## Ba2NiRh3Sn4 in P-4m2, No. 115
r2SCAN results
absorption of a small sphere in water (400 to 700 nm): 30 μm²/μm³
absorption of a small sphere in water (700 to 1350 nm): 6.7 μm²/μm³